otherwise H-covered Ge(110), band of the rock of BH2 bonded to Ge (one mode per cell) at the reacting site after the step BH3(g) → BH2* + H* (at two bonded surface atoms (bare Ge and bare Ge)), 1.4 nm² cell / rev-vdW-DF2 (remark: the product may have lower forms) / harmonic wavenumber 600 cm-1
GeS₂ (amorphous), reaction S-S + HCl → S-Cl + H-S of one molecule with one S-S bond, at one 2.06 Å bond picked for a low transition state, with the attacked S bonded to 1 S and 1 Ge, and the leaving S to 2 S at an angle of 107° to the bond / r2SCAN+rVV10 (remark: this method missed its lab check on reaction energies; a learned potential made the glass) / free energy of reaction (each gas at 1 bar, 25 °C) 1.44 eV / free energy of reaction (each gas at 1 bar, 400 °C) 1.98 eV / free energy of reaction (each gas at 1 bar, 900 °C) 2.68 eV
4H-SiC(112̄0) (rest of the surface covered with H), reaction SiCl2(g) + CH3* → CH2(SiHCl2)* (insertion in a surface bond) at a surface Si atom, adsorbate on an adjacent C: H, cell area: 1.07 nm² / r2SCAN+rVV10 / Si-C distance at the transition state (a bond that the reaction forms) 2.25 Å / Si-H distance at the transition state (a bond that the reaction forms) 1.49 Å / C-H distance at the transition state (a bond that the reaction breaks) 1.65 Å / lower bound on the transition state's imaginary frequency 1259 cm-1
La-doped ferroelectric HfO₂ (Pca21, 12.5% cation substitution, 3.12% of O sites vacant for charge compensation) with dopants filling adjacent (001) cation planes one after another, no external stress, supercell composition Hf₂₈La₄O₆₂ / r2SCAN (remark: the polar phase is strongly distorted) / mean static permittivity (at fixed strain) 23.6 / static permittivity along the long axis a (at fixed strain) 22.8 / static permittivity along b (at fixed strain) 23.9 / static permittivity along the polar axis c (at fixed strain) 24.2